Simulation summary

Crystal & Symmetry & Method & ⟨d⟩ from the Cu site to its 10 NNs [Å] \\
\hline
Pt2CuAgGa4 & Pm & GGA-PBEsol & 2.721 \\